1. the gas-phase dissociation CHF2CHF⁺ → CHF2CH + F⁺, parent molecule: 1,2,2-trifluoroethyl radical: ωB97M-V//ωB97X-D3(BJ) (remark: not checked against measurements) dissociation energy at 0 K 13.49 eV
2. gas-phase dissociation AlEt2Cl⁻ → AlEt2 + Cl⁻: ωB97M-V//ωB97X-D3(BJ) (remark: not checked against measurements) dissociation energy at 0 K 2.07 eV
3. gas-phase dissociation V(SiH3)3⁺ (rearranged) → V(SiH3)2 + SiH3⁺: ωB97M-V//ωB97X-D3(BJ) (remark: not checked against measurements) dissociation energy at 0 K 3.83 eV
4. unimolecular decomposition InCl2(OH)⁻ → Cl⁻ + InCl(OH) in vacuum: ωB97M-V//ωB97X-D3(BJ) (remark: not checked against measurements) dissociation energy at 0 K 2.24 eV